Simulation summary

r²SCAN+rVV10 run on tetragonal OsOCl₃ (space group P4₂/mnm) finished: effective mass of conduction electrons within the a–b plane = 10 m0